Simulation summary

At the OFR2 level, an As_N center in WC-type tantalum nitride (1/18 substitution) (remark: doubtful: it includes the strain energy of another functional's geometry) shows a substitution energy E_sub of 5.33 eV.
According to SevenNet-0 (machine-learned potential), Cd substituting for Al (site 2 of 4) in ScHf3Al8 [Cm] (1 in 24) has a substitution energy E_sub of 0.91 eV.
According to r²SCAN+rVV10, Cl substituting for S (4-fold site) in BaCo2S3 [Cmcm] (1 in 12) (remark: doubtful: it includes the strain energy of another functional's geometry) has a substitution energy E_sub of 0.44 eV.
According to HSE06+D3(BJ), a Bi_Se center (site 3 of 7) in ordered TaWS₀.₅Se₃.₅ [P3m1] (1/21 substitution) (remark: doubtful: it includes the strain energy of another functional's geometry) has a substitution energy E_sub of 2.68 eV.
According to WC, a Ga_Cu center in Cu₂Al₃ [P3̄m1] (1/12 substitution) (remark: doubtful: it includes the strain energy of another functional's geometry) has a substitution energy E_sub of 1.56 eV.
According to PBEsol, a Ta_Zr center in Zr₂WGe₂ [P4/mbm] (1/12 substitution) has a substitution energy E_sub of 1.22 eV.
At the HSE06 level, an In_Hg center in ordered Hg₀.₅Zn₀.₅O [I4̄2d] (1/8 substitution) (remark: doubtful: it includes the strain energy of another functional's geometry) shows a substitution energy E_sub of -3.16 eV.
According to r²SCAN+D3(BJ)-ATM, Hf substituting for Ti (site 1 of 2) in NbTi3O8 [C2/m] (1 in 12) has a substitution energy E_sub of -1.02 eV.
According to r²SCAN, a Sb_Te center in BeZn₃Te₄ [I4̄2m] (1/16 substitution) has a substitution energy E_sub of 1.66 eV.
At the PBEsol level, a Co_Zn center (6-fold site) in ordered inverse spinel zinc orthotitanate (1/8 substitution) shows a substitution energy E_sub of 1.61 eV.
According to HSE06, Hf substituting for Sr (9-fold site) in Sr2Ir2InSi [P4mm] (1 in 8) has a substitution energy E_sub of 0.46 eV.
According to HSE06, Sb substituting for As in BaNbNiAs2 [I-4m2] (1 in 10) has a substitution energy E_sub of 0.91 eV.